Computed values

| formula | symmetry | case | functional | result |
|---|---|---|---|---|
| Nb₄Pt₃Rh | P4/mmm | (110) facet, 9.9 Å film | rev-vdW-DF2 | E_vac − E_F 4.7 eV |
| SbZr | Cmcm | - | r2SCAN | V/N 24 Å³ per atom |